First-principles data

AgSn5Sb4 (No. 139); HISS; mean density of states in a window of roughly ±0.2 eV centred on E_F: 0.442 states/eV per atom
Mo2SiGe3 (No. 8), (010)-oriented surface, 8.2-Å-thick slab; r2SCAN; mean density of states in a window of roughly ±0.2 eV centred on E_F: 0.648 states/eV per atom
damiaoite (PtIn2), (311)-oriented surface, 5.8-Å-thick slab; LDA; mean density of states in a window of roughly ±0.2 eV centred on E_F: 0.640 states/eV per atom
Pd4Au5, slab model of the (100) surface, ~8 Å slab cut parallel to {110} of the cubic parent structure, with Ag occupying the outermost Au sites; LDA; mean density of states in a window of roughly ±0.2 eV centred on E_F: 0.820 states/eV per atom